Task: estimate the DFT-PBEsol result for CrZrTaC3 in Imm2.
Answer: magnetic moment per atom 0.32 Bohr magnetons per atom